DFT results

| Formula | Symmetry | Method | Bulk modulus B0 [GPa] |
|---|---|---|---|
| Ho2NiGe6 | Amm2 | r²SCAN | 93 |
| pyrite-type PdF2 | - | r²SCAN | 117 |
| Sc4PdGa3 | P4/mmm, #123 | r²SCAN | 92 |
| La2CuRhO6 | R-3, #148 | r²SCAN | 176 |